1. CaAu5 [F-43m]: DFT (PBEsol) λ 0.413, electron MFP at room temperature 8.382 nm
2. ZnGa2SnO6 [P-3m1]: PBEsol+U+D3(BJ) volume per atom 11 Å³ per atom
3. HfZrN2O [I4mm]: DFT (PBEsol) ε(0) 14
4. BaSrHfS4 [P21/m]: MACE-MPA-0 (machine-learned potential) formation enthalpy -1.9 eV/atom